When Al₄GeSe₂ in R3̄m is calculated with DFT-r2SCAN, the G is 17 GPa and the Young's modulus (Y) is 43 GPa.

We ran DFT-r2SCAN on a (110)-oriented Tl₂PdSnSe₄ surface in I4/mcm and found that its surface formation energy is 0.2 J/m^2.